Simulation summary

[GGA-PBEsol] VSiAs (Pnma): G-modulus = 126 GPa, Young's modulus E = 299 GPa